A C atom (in a molecule with no bond to the surface; bonded to 3 H and C) of intact adsorbed SiMe3(OEt) on OH-terminated amorphous SiO2 (4.1 OH nm⁻²) (surface concentration Γ = 0.69 nm⁻²) was studied in HSE06 ΔSCF on r2SCAN+rVV10 geometries (remark: its lab check passed, but had no case like this; one small patch, and a learned potential made the glass; the surface is metastable, as it has a lower form), where its core-level C 1s binding energy (from the vacuum level of the adsorbate-free surface, calibrated to one measured line) equals 290.31 eV.